{"formula": "YSi₃", "sg": "#63", "xc": "DFT (r2SCAN)", "magnetic moment per atom [Bohr magnetons per atom]": 0.0}